Simulation summary

SiZr3 [P42/n], (110) face, 7.7-Å-thick slab by DFT (r2SCAN) -> calculated E_g 0.00 eV; vs experiment: bulk SiZr3 (Ti3P type, P42/n): band gap = 0 eV (a metal, no gap)
NiSnO2Cl2 [Pmm2], neutral O vacancy (site 2 of 2), 24-atom cell by rev-vdW-DF2 -> calculated largest energy gap near the Fermi level 0.287 eV, calculated ε(lowest unoccupied) − ε(highest occupied) 0.287 eV
CaHfO6PbTi [Pm] by revPBE+U (remark: doubtful: it includes the strain energy of another functional's geometry) -> CaPbTi2O6–CaPbHf2O6 mixing energy (Pmm2 endmembers as reference) 5.222 meV per atom
rutile HfO2 [P42/mnm], (001) face, 9.6-Å-thick slab by DFT (LDA) -> calculated lowest direct bandgap 3.895 eV; vs experiment: bulk HfO2 (phase not stated): smallest direct gap = 5.9 eV
CdMg2O4Zn [R-3m], neutral Mg_Cd center, calculated in a cell of 32 atoms by DFT (PBEsol) -> average displacement of first-nearest-neighbor atoms away from the defect site -0.119 Å, maximum atomic displacement in the host lattice 0.121 Å
Ni3Te2 [P21/m], (010) surface, 7.5 Å film by SevenNet-l3i5 (machine-learned potential) -> surface formation energy 0.53 J m-2
C2CrTi [R-3m], (11-20) face, 4.4-Å-thick slab by DFT (PBE) (remark: doubtful) -> average DOS within approximately ±0.2 eV of the Fermi level 0.567 states/eV per atom
MoTe4W [Cm], 2D sheet, 3 monolayers by PBE+D3(BJ) (remark: doubtful) -> CBM depth below vacuum 3.85 eV
GeO4Si [Cmmm], (100) face, 9.2-Å-thick slab by DFT (PBEsol) -> ionization potential 7.83 eV
Al4AsGaP4 [Cm], (010) face, 7.9-Å-thick slab by DFT (LDA) -> CBM depth below vacuum 4.52 eV
Mg3P2 [Pn-3m], (111) surface, 13.9 Å film by PBE0@PBE -> calculated E_g 2.71 eV; vs experiment: bulk Mg3P2 (Ia-3): band gap = 1.6 eV (approximate value)
PtNiSi [F-43m], (110) surface, 3.9 Å film by DFT (PBE) -> mean NN distance 2.372 Å, film thickness (nucleus to nucleus) 1.996 Å, minimum nearest-neighbour distance 2.362 Å
GeO8SiSn2 [Pm] by DFT (PBEsol) (remark: doubtful: it includes the strain energy of another functional's geometry) -> enthalpy of formation -1.94 eV per atom
NaSb [P21/c], (001) surface, 11.0 Å film by HSE06@PBE -> calculated E_g 1.34 eV; vs experiment: bulk NaSb (P21/c): band gap = 0.82 eV
Ge3Sn [P-3m1] by DFT (LDA) -> calculated ε(lowest unoccupied) − ε(highest occupied) 0.000 eV
2H-MoS2 [P63/mmc], neutral Li interstitial, 24-atom cell by rev-vdW-DF2 -> maximum atomic displacement in the host lattice 0.093 Å
As2Co2La [I4/mmm], (101) face, 3.8-Å-thick slab by DFT (PBE) -> average DOS within approximately ±0.2 eV of the Fermi level 0.915 states/eV per atom, spin polarization near the Fermi level -66.80 %, largest single-site spin moment (m_max) 0.487 Bohr magnetons
Mg3Zn2O5 [I4/mmm], (110) surface, 8.5 Å film by B3LYP -> calculated E_g 4.13 eV
BiSbTe3 [R3m], 2D sheet, 3 monolayers by PBE+D3(BJ) -> cleavage energy E_cl 0.47 J m-2
NTa, thin film exposing the (10-10) face, approx. thickness 8 Å, Hf instead of the outermost Ta by hybrid DFT (HSE06) (remark: doubtful: this k-mesh is coarse for a metal) -> workfunction 3.72 eV
α-INTi [Pmmn], neutral V_N center, calculated in a cell of 24 atoms by PBE+D3(BJ) -> average displacement of first-nearest-neighbor atoms away from the defect site 0.117 Å, maximum atomic displacement in the host lattice 0.366 Å
CdHgSTe [R3m], (11-20) face, 6.7-Å-thick slab by DFT (r2SCAN) -> surface formation energy 0.24 J m-2
S5SeW3 [Cm], 2D sheet, 2 monolayers by hybrid DFT (HSE06) -> calculated E_g 1.93 eV
ClCsI2Sr [Pm] by PET-OMat-S+D3(BJ) (machine-learned potential) -> G_VRH 5.57 GPa, Young's modulus (Voigt–Reuss–Hill average) 14.92 GPa, highest phonon frequency at q = 0 for the cell used in the calculation 243.7 cm⁻¹, VRH Poisson's ratio 0.339, longitudinal wave speed c_L in a polycrystal 2.492 km/s, transverse sound velocity v_t of the polycrystalline aggregate 1.230 km/s